DFT results

As measured, Fe (Im-3m) has a density of 7.86 g/cm³ (pure) and a = 2.87 Å (approximate). When bcc Fe [Im-3m] (relaxed from Fmmm) is calculated with DFT (PBEsol), the crystallographic density Dx is 8.572 g/cm^3, the mean NN distance is 2.413 angstrom, the lattice constant a is 2.786 angstrom and the shortest distance between iron and a neighbouring atom is 2.413 angstrom.